DFT results

The Fe_Ge^{×} defect in La2Fe2GeSi (#99) (24-atom supercell) was studied in HISS, where its spin polarization around the Fermi energy equals -33.54 % and its maximum local spin moment equals 3.162 Bohr magnetons.